Computed values

Within vdW-DF2, Mo3ReS8 [Imm2, No. 44] (+2% biaxial strain in the (010) plane, other dimensions held) is found to have a density of states N(E) averaged over approximately EF ± 0.4 eV of 0.346 states/eV per atom.
K3NaCrCl6 [R-3m, No. 166] (at 2 GPa) was studied in PBEsol, where its density of states N(E) averaged over approximately EF ± 0.4 eV equals 0.224 states/eV per atom, its DOS spin polarization near EF equals 100 % and its largest local magnetic moment (spin contribution) equals 3.580 μB.
HfTi2Ta3N6 [Pmm2, No. 25] (+0.75% uniaxial strain along [001]) was studied in PBE, where its density of states N(E) averaged over approximately EF ± 0.4 eV equals 0.421 states/eV per atom, its energy difference ΔE with respect to the unstrained lattice equals 0.670 meV per atom and its σ_uniaxial (tensile > 0) equals 2.430 GPa.
Within revTPSS, TaNbTiN3 [P-6m2, No. 187] (+1% uniaxial strain along [11-20]) is found to have a density of states N(E) averaged over approximately EF ± 0.4 eV of 0.358 states/eV per atom, an energy difference ΔE with respect to the unstrained lattice of 1.449 meV per atom and a σ_uniaxial (tensile > 0) of 4.948 GPa.